According to PET-OMat-S (machine-learned potential), Cu1 Hg1 O4 Pb2 in P4/mmm, tetragonal has a softest optical mode frequency at q = 0 (negative if unstable) of -74.18 cm-1.

According to HSEsol, a free-standing 2D crystal of Ge1 Sb2 Se4 has a calculated direct band gap of 0.612 eV.

At the PET-OMAD-S (machine-learned potential) level, As2 Ga3 P1 in I-4m2, tetragonal shows a volume per atom of 21.8 Å³/atom.

At the PBE level, Co3 Fe1 Mn1 Ni3 in P-4m2, tetragonal (-1% (001) biaxial strain) shows a magnetization M of 1.47 μ_B/atom.

According to PBEsol, cubic perovskite BaSnO₃ (uniaxial strain ε = +0.5% along [001]) (remark: doubtful) has a directionally averaged hole effective mass (harmonic mean) of 0.971 m_e.

At the revPBE level, O6 Pb1 Sr1 Ti2 in Amm2, orthorhombic shows a volume per atom of 14.1 Å³/atom.

At the SevenNet-l3i5 (machine-learned potential) level, Pb1 Si3 Sn6 in Cm, monoclinic (uniaxial strain ε = -3% along [100]) shows an E_strain of 4.148 meV/atom and a uniaxial stress σ (positive in tension) of -1.372 GPa.

At the PBEsol level, Mg1 Nb2 O6 in P4₂/mnm, tetragonal shows an average electron effective mass of 1.29 m_e.